Calculated properties

| crystal | symmetry | case | theory | work function [eV] |
|---|---|---|---|---|
| Pd2Ag2Al | I4/mmm | (107) surface | DFT (PBEsol) | 4.7 |
| (1 0 0) CaAuBi surface | F-43m | - | r2SCAN+rVV10 | 3.6 |
| (1 1 1) RhIn3 surface | P42/mnm | - | RPBE | 3.9 |
| ZnGa | Cmcm | (041) surface | r2SCAN meta-GGA | 4.2 |
| (1 0 4) Hf5Hg3 surface | P4/mmm | - | r2SCAN meta-GGA | 4.3 |
| (0001) LaScPd2Ge2 surface | P-3m1 | - | r2SCAN meta-GGA | 1.8 |
| (10-10) NiAs-type TiAs surface | - | - | DFT (PBEsol) | 4.6 |
| (1 0 0) Sr8Pd23PtO32 surface | I-4m2 | - | r2SCAN meta-GGA | 3.3 |